{"formula": "non-crystalline B2O3-CaO (molar ratio 50.4:49.6)", "xc": "r2SCAN with HSE06's shift", "remark": "a learned potential made the glass", "computed Tauc-plot optical bandgap [eV]": 6.89, "optical constant n at 633 nm": 1.626}
{"formula": "non-crystalline Si0.93Y0.07O1.26N0.47", "xc": "HSE06", "remark": "a learned potential made the glass", "computed electronic gap counting tail states [eV]": 4.78}
{"formula": "non-crystalline Hf0.8Al0.2O0.83N0.71", "xc": "r2SCAN with HSE06's shift", "remark": "a learned potential made the glass", "computed Tauc-plot optical bandgap [eV]": 3.47, "optical constant n at 633 nm": 2.380}
{"formula": "non-crystalline Al2O3-SiO2-HfO2-ZrO2 (molar ratio 29.9:31.2:24.7:14.3)", "xc": "r2SCAN", "remark": "a learned potential made the glass", "static dielectric constant ε0": 11.2}